compound; symmetry; method; ε_elec from r2SCAN
Na₄VO₄F; P2₁, #4; r2SCAN meta-GGA; 2.35